DFT results

formula, space group, system, functional, remark, result
Pb/Mo(110) (single adatom), -, -, PBEsol, the same calculation in r2SCAN+rVV10 missed its lab check on barriers, lowest hopping diffusion barrier 0.303 eV
HfZrO₄, No. 4, "silver substituting for hafnium, chemically ordered alloy, elemental reservoirs (Δμi = 0 for all species)", HSE06, a hybrid suits this metal reservoir poorly; not checked against measurements, E_form at the VBM (q = -3) 19.46 eV
"amorphous mixed oxide of indium, gallium and zinc in the atomic proportions 1:1:2", -, "In atom (bonded to 4 O at 2.06 to 2.16 Å), pristine, quenched model 8", r²SCAN, "such values missed their lab check, which had only other elements; a learned potential made the glass", ¹¹⁵In NQCC (C_Q) -251 MHz; EFG tensor asymmetry 0.89
alpha-cristobalite SiO₂ (101) surface carrying 4.9 × 10¹⁴ single silanols/cm², -, "band of the Si-O stretch of O bonded to Si and Zn (mixed with the Zn-O stretch of O bonded to Si and Zn; one mode per cell) at the reacting site before the step Zn-O-H* + Hf(NMe2)4 → Zn-O-Hf(NMe2)3* + HNMe2 (earlier: ZnMe2 binds at O-H and loses Me as CH4, then H2O replaces the grafted group's Me with OH, releasing CH4), 1.6 nm² supercell", r²SCAN+rVV10, not checked against measurements, "integrated IR absorption intensity per cell, polarised along the surface normal 160 km/mol"
SrF2(111), -, "reaction Sr* + F* + iPrOH(g) → Sr(OiPr)* + HF(g) at a top Sr atom (originally bonded to 7 F), 1.29 nm² cell", rev-vdW-DF2//r²SCAN+rVV10, not checked against measurements, energy change on ligand uptake 0.70 eV
isolated Bi atom on 2×1-reconstructed Si(100) with each dimer atom capped by one Cl, -, -, transition-state theory on rev-vdW-DF2 with r²SCAN+rVV10's prefactor, "the same calculation in r2SCAN+rVV10 missed its lab check on barriers; the adatom is metastable, as it's lower once it enters or rearranges the surface; the prefactor is assumed, and may be tenfold off; only a scale, as the barrier is under 3 kT", "rate constant k_hop(25 °C) per path, second easiest direction 5.1e+10 s⁻¹; rate constant k_hop(100 °C) per path, second easiest direction 7.6e+10 s⁻¹; rate constant k_hop(250 °C) per path, second easiest direction 1.2e+11 s⁻¹; rate constant k_hop(400 °C) per path, second easiest direction 1.5e+11 s⁻¹"
AlN(0001) with 75% OH and 25% H₂O on the top-layer Al sites, -, "surface O atom (bonded to Al, and to B of the adsorbate; level with the adsorbate-free surface's top heavy atom) beside intact adsorbed BCl3, adsorption density 1.00 nm⁻²", PBEsol ΔSCF on r²SCAN+rVV10 geometries, "its lab check passed, but had no case like this; the slab has an unscreened polarization field; the surface is metastable, as it has a lower form; the slab's own field lowers the top's lines by roughly 0.55 eV against the substrate's; a bond of the surface opens", binding energy Eb of the oxygen 1s level with respect to the vacuum level of the surface without adsorbates (calibrated to one measured line) 535.78 eV
periodic bulk crystal of LiF, Fm-3m, etch reaction LiF(s) + en(g) → LiF(en)(g) (en = ethylenediamine), r²SCAN+rVV10, -, overall energy of reaction per atom etched 1.62 eV
a shorted capacitor of polar (Pca21) HfO2 (001) between Mo(110) electrodes, -, "8 cation planes thick, bcc Mo strained to fit the film, abrupt single-domain model, polarization counted from cubic fluorite, with 1/2 O removed and 1/2 N added for each outermost cation at its top interface", r²SCAN+rVV10, not checked against measurements, "difference in electron barrier height averaged over both contacts (upward minus downward polarisation) -0.56 eV; net energy change on reversing the polarization from down to up 0.04 J m-2; top-electrode voltage needed to cancel the built-in energy bias between the two polarities, to first order -0.04 V"
Sb₂Te₃, -, "primary Sb recoil, tetradymite, 6 × Te coordination, 140-atom box at 0 K, r2SCAN+rVV10 equilibrium lattice, recoil about 3° off [0001] and 53° off a bond, impact parameter 2.2 Å to the Te atom 4.8 Å downstream, one 4.38 eV trajectory", HSE06 on r²SCAN geometries, not checked against measurements, maximum potential energy along the trajectory relative to the perfect crystal 3.50 eV
the reaction N2O* → NO* + N* on Ir(111) precovered with 1.9 hfac per nm², -, "1.61 nm² cell, hfac: hexafluoroacetylacetonate", rev-vdW-DF2, "this method missed its lab check on clean surfaces' barriers; the barrier may be far too high, as the top wasn't joined to the reactant; no saddle, as the path falls straight to the products", "forward barrier on the proposed reaction coordinate, measured from the adsorbed reactant 0.30 eV; ΔE from the separately adsorbed products to the top of the proposed path 1.56 eV; highest energy on the proposed pathway, relative to the vapour-phase reactant -0.14 eV"
monoclinic ZrO₂, -, "vacancy-silicon pair (Va_O–Si_Zr), charge +1, spin 1/2, on the O site with 3 Zr at a mean 2.09 Å, about C1 symmetry, nucleus: Zr with 6 O at 2.03 to 2.29 Å, with the most spin", r²SCAN on HSE06 geometries, "hardly checked against measurements for such a metal; this charge is never the stable one; the orbital term is left out, and may be large; the isotropic part lacks core polarization; in a test radical the isotropic part was over 25% off the all-electron value", ⁹¹Zr anisotropic hyperfine coupling constant b (A∥ = a + 2b) -15.2 MHz
"ZrO₂, orthorhombic Pbca, antipolar, V_O site fraction 1.56%, uncompensated", -, "pseudomorphic to the polar phase's (111) plane biaxially strained by +2%, adopting its own minimum-energy orientation, Zr₃₂O₆₃ cell", r²SCAN, not checked against measurements, theoretical VBM–CBM gap (counting any defect levels) 1.49 eV
"amorphous mixed oxide of indium, gallium and zinc in the atomic proportions 4:1:1", -, "In atom (bonded to 6 O; 2.92 Å from the defect) at an O vacancy with one H 2.6 Å away (charge -1; as H on metal; the missing O was bonded to 3 In and 1 Zn; the metals nearest to the vacant site are Ga at 1.7 Å, In at 1.7 Å, In at 2.5 Å, In at 2.9 Å and Zn at 3.2 Å)", r²SCAN, "not checked against measurements; a learned potential made the glass; metals trap two of the electrons, and in HSE06 such forms are almost never as stable as charge +1; without the cell's charged background, about 0.2 eV higher per unit of positive charge; with the core hole its sign may differ", initial-state ΔBE(In 1s) vs. the In mean in the defect-free film -0.02 eV; initial-state chemical shift of the In 1s XPS binding energy from the same atom's defect-free value -0.14 eV
O_i point defect near the interface of a-HfO₂ on a-InGa₃Zn₂O₈, -, "3.1 Å deep in the a-HfO₂ layer measured from interface 1, with bonds to 1 Hf and 2 O when charged +2, and to 4 Hf when charged -2", TASK, one site in one model; includes a wider rearrangement of the stack; the defect moves or rebonds away from this site; not converged with the cell's size; its depth differs with its charge; the same calculation in HSE06 missed its lab check, effective correlation energy U_eff at charge state 0 0.19 eV; effective correlation energy U_eff at charge state -1 -0.11 eV
zircon (ZrSiO₄), -, interstitial manganese, DD-RSH-CAM, a lower state may be missing; this method missed its lab check on levels, 0–0 transition energy for electron capture starting from charge state +3 5.56 eV; structural relaxation energy after a defect of charge +3 captures an electron 1.58 eV; mean phonon energy of the q → q − 1 electron-capture transition with q = +3 83 meV; lower-bound estimate of the Huang–Rhys parameter S for electron trapping in charge state +3 19.0; classical CC-diagram barrier to nonradiative electron trapping by a defect of charge +3 2.52 eV; luminescence peak if a centre of charge +3 captures an electron radiatively 3.99 eV
the aqueous cleavage of the Si-Ge bond of SiH2(GeH3)-GeH3 (a cluster model of SiGe) by F⁻, -, "1 further explicit water, etchant at 1 mol/L, associative path", B3LYP-D4/C-PCM, this method missed its lab check; with so few waters the barrier may be far off; ωB97M-V's barriers for Ge and SiGe are far above those from measured etch rates, rise in G at 25 °C evaluated between the same two points as the ωB97M-V barrier 63.0 kJ mol⁻¹
amorphous Ga₂O₃ (a-Ga₂O₃), -, "O atom (bonded to 3 Ga at 1.80 to 2.15 Å), pristine, quenched model 6", HSE06 on r²SCAN geometries, such values missed their lab check; a learned potential made the glass, C_Q (e²qQ/h) of ¹⁷O 5.31 MHz
Hf₀.₅Zr₀.₅O₂ in the antipolar Pbca structure with a cation-site Ti doping level of 12.5%, -, "film constrained in plane to the (111) net of the polar phase, biaxially strained by +2%, own lowest-energy orientation, alloy modeled by one Hf₁₄Zr₁₄Ti₄O₆₄ SQS", HSE06 on r²SCAN+rVV10 geometries, not checked against measurements, theoretical VBM–CBM gap (counting any defect levels) 4.46 eV
gas-phase dissociative electron attachment e⁻ + SeH(hmds) → Se(hmds) + H⁻, -, hmds: bis(trimethylsilyl)amido, B2GP-PLYP-D3(BJ)//ωB97X-D3(BJ), not checked against measurements, thermochemical reaction threshold ΔE(0 K) 2.20 eV
Sc_Rh defect 0.2 Å beneath the Al/Rh-terminated (110) surface of RhAl, -, -, rev-vdW-DF2, -, h_Sc above the clean-surface top atomic plane 0.50 angstrom; off-site displacement of Sc 0.69 angstrom; d_min(Sc–Al) 2.80 angstrom; d_min(Sc–Rh) 2.95 angstrom; Bader net atomic charge Q(Sc) 1.26 e; largest atomic displacement in the host lattice 0.21 angstrom
m-HfO₂(-111) surface without adsorbates, -, "band of the Hf-Cl stretch of Cl bonded to Hf (one mode per cell) at the reacting site before the step HfCl3* → HfCl2* + Cl* (earlier: HfCl4 dissociates at its bond to Cl), 1.3 nm² supercell", PBEsol, "not checked against measurements; rough, from few k-points", total in-plane IR intensity per cell (both components added) 83 km/mol
the gas-phase abstraction Sc(Me-amd)3 + CH3 → Sc(CH3NC(CH3)NCH2)(Me-amd)2 + CH4, -, "Me-amd: N,N'-dimethylacetamidinate", ωB97X-D3(BJ), -, "bond length r(C–H) (reactant 1, reacting bond) 1.11 angstrom; BO_Mayer(C–H) of the reacting bond in reactant 1 0.95; Hirshfeld charge q_Sc in reactant 1 0.50 e; Hirshfeld (stockholder) charge on the carbon atom at the site of reaction in the first reactant -0.06 e"
interstitial Be in fluorinated silica glass (SiOF) containing 7% F, -, "defect charge 0, ensemble average over cells", r²SCAN, the glass is a bond-switching model, "q_Bader(Be) at the starting point of migration 1.77 e; initial-state total magnetic moment for migration 0.0 Bohr magnetons; NN distance of Be (initial state, IS, of the migration path) 1.43 angstrom; strain energy of the glass in the initial state of migration 9.94 eV"
bare Co(0001) surface, -, "etch step CF4(g) → CF3 (near the surface, with no covalent bond to it) + F (on 3 Co) (CF4 breaking its C-F bond), surface unit cell of 0.84 nm²", rev-vdW-DF2//r²SCAN+rVV10, not checked against measurements, "activation energy from the adsorbed state 1.49 eV; ETS − E_separated reactants 1.36 eV; activation barrier in the reverse direction 0.08 eV; effective barrier, defined as the largest rise from any state to a later state 1.49 eV"
"amorphous mixed oxide of indium, gallium and zinc in the atomic proportions 5:1:3", -, "O atom (bonded to 2 In, 1 Ga and 1 Zn; 2.60 Å from the defect) at an O vacancy holding one H (charge -1; as H on metal; the missing O was bonded to 3 In and 1 Zn; nearest metals In at 1.6 Å, In at 2.0 Å, Zn at 2.1 Å, In at 2.7 Å and In at 3.4 Å)", LAK on r²SCAN geometries, "such values missed their lab check; a learned potential made the glass; it may ionize in a larger cell; metals trap two of the electrons, and in HSE06 such forms are almost never as stable as charge +1", C_Q (e²qQ/h) of ¹⁷O -2.09 MHz
"Gd- and F-doped o-Hf₀.₅Zr₀.₅O₂ (Pca2₁), Gd on 12.5% of cation sites and F on 6.25% of anion sites", -, "zero external stress, one special quasi-random Hf₁₄Zr₁₄Gd₄O₆₀F₄ cell, domain-wall-free switching with interchange of the spacer and polar layers", HSE06 on r²SCAN+rVV10 geometries, not checked against measurements, "transition-state energy for polarization switching, relative to the initial polar state 74.4 meV per formula unit"
"Ge(100)-(2×1), with one H on each dimer atom", -, "etch step (*Ge)2(*GeH)GeBr + H2O(g) → (*Ge)2GeBr(OH) + *GeH2 (H2O breaking the Ge-Ge dimer bond), 1.28 nm² cell", r²SCAN+rVV10, -, new Ge-O bond length in the product 1.80 angstrom; new Ge-H bond length in the product 1.53 angstrom
pristine Ta(110), -, "O atom (bonded to H and C, and to Ta of the surface) of intact adsorbed acetylacetone (enol), adsorption density 0.81 nm⁻²", r²SCAN on r²SCAN+rVV10 geometries, -, "O Bader charge (ground state) -1.21 e; Bader atomic charge q(O) in the core-hole final state, hole charge counted -0.80 e; Bader electrons gained by the adsorbate upon core-hole creation (overestimates the charge transfer) 0.62"
interstitial hydrogen close to the interface of o-Hf₀.₅Zr₀.₅O₂(100) with amorphous Al₂O₃, -, "0.9 Å into the orthorhombic Hf0.5Zr0.5O2 from interface 2, bonded to 1 O at charge +1, bonded to 1 Al + 1 Hf + 1 Zr at charge -1", r²SCAN, one site in one model; the same calculation in HSE06 missed its lab check, trap level Et(+1/-1) referenced to EV of orthorhombic Hf₀.₅Zr₀.₅O₂ 2.86 eV
non-crystalline In-Ga oxide of metal composition In:Ga = 1:1, -, "In atom (with a share of the trapped electrons; neighbours O at 2.07, 2.17, 2.48 and 2.62 Å; nearest metal In at 2.73 Å; 2.67 Å from the defect) at interstitial H (charge -1; as a hydroxyl; nearest metals Ga at 2.4 Å, Ga at 2.6 Å, Ga at 2.6 Å, In at 2.7 Å and In at 3.4 Å)", r²SCAN, "a learned potential made the glass; metals trap two of the electrons, and in HSE06 such forms are almost never as stable as charge +1", increase in s-electron count within the atomic sphere relative to the same atom without the defect 0.18
"rearranged form of amorphous Al2O3 with F, then modified (O replaced by 2 F: 5.4 per nm²)", -, "recoil ejection of AlF from the surface, Al at z_top − 2.14 Å (z_top = highest atom), AlF kicked as one unit along the outward normal with its shared ligands, bonded to the surface via 1 Al-O, 3 Al-F and 1 F-Al, A = 1.11 nm², T = 0 K", r²SCAN, not checked against measurements; a learned potential made the glass, energy to remove a neutral AlF fragment to infinity without any relaxation 13.80 eV